First-principles data

Formula	Case	Method	Remark	Core-level Si 2p binding-energy shift (relative to the mean line inside the Si) [eV]
Hf0.5Zr0.5O2/SiO2 on Si(001)	Si atom (bonded to 2 O at 1.62 to 1.65 Å and 2 Si at 2.38 to 2.40 Å; 0.3 Å into the Si from the Si/SiO2 interface at the channel's lower face) in a stack	HSE06 ΔSCF	atoms' shifts narrowly missed their lab check; one small model of the interface; the frozen core made Si's shifts 12% too large in test molecules	1.81